DFT results

When a surface Ta atom (bonded to 10 Ta, and to Cl of the adsorbate; level with the adsorbate-free surface's top heavy atom; one of 3 alike) beside intact adsorbed SiMe3Cl on adsorbate-free Ta(110) (surface coverage 0.81 nm⁻²) is calculated with r²SCAN on r²SCAN+rVV10 geometries (remark: at best metastable, as a reacted form is lower), the ground-state q_Bader(Ta) is -0.03 e, the Bader charge of Ta with the core hole (hole charge included) is -0.70 e and the difference between the highest and lowest initial-state Ta 4f7/2 shifts of like atoms is 0.07 eV.
When a surface Ta atom (bonded to 5 O, and to N of the adsorbate; 3.7 Å below the adsorbate-free surface's top heavy atom) beside the adsorbed product of the step O-Ti(NMe2)3* + H2O → O-Ti(NMe2)2(OH)* + HNMe2 (earlier: Ti(NMe2)4 binds at O-H and loses NMe2 as HNMe2) on amorphous Ta2O5 surface at a coverage of 4.7 OH per nm² (surface coverage 0.79 nm⁻²) is calculated with r²SCAN on r²SCAN+rVV10 geometries (remark: one small patch, and a learned potential made the glass; the surface is metastable, as it has a lower form; the product may have lower forms), the ground-state q_Bader(Ta) is 2.92 e and the Bader charge of Ta with the core hole (hole charge included) is 2.77 e.